DFT results

crystal, case, functional, remark, result
initially unpassivated copper (100) surface with bromine adsorbed to an areal density of 3.9 atoms/nm², "reaction 1/2 Br2(g) → Br(surface), 1.01 nm² surface cell", r2SCAN+rVV10, this method missed its lab check, average reaction energy from zero to this coverage -2.40 eV; average reaction energy from 1.0 per nm² to this coverage -2.41 eV
"initially bare AlN(10-10), after adsorbing 2.2 HCl per nm²", "reaction HCl(g) → HCl(surface, split or whole), 0.93 nm² cell", RPBE//r2SCAN+rVV10, not checked against measurements, average reaction energy from zero to this coverage -3.05 eV; average reaction energy from 1.1 per nm² to this coverage -3.23 eV
initially unpassivated ruthenium (10-10) surface with oxygen adsorbed to an areal density of 2.2 atoms/nm², "reaction 1/2 O2(g) → O(surface), 0.92 nm² surface cell", r2SCAN+rVV10, this method missed its lab check; r2SCAN+rVV10's magnetism here may be an artefact, average reaction energy from zero to this coverage -2.92 eV; average reaction energy from 1.1 per nm² to this coverage -2.97 eV
"initially bare rutile TiO2(110), after replacing 5.2 O per nm² by 2 F each", "reaction O(surface) + F2(g) → 2 F(surface) + 1/2 O2(g), 1.15 nm² cell", HSE06//r2SCAN+rVV10, not checked against measurements; sensitive to the slab's thickness, average reaction energy from zero to this coverage -4.47 eV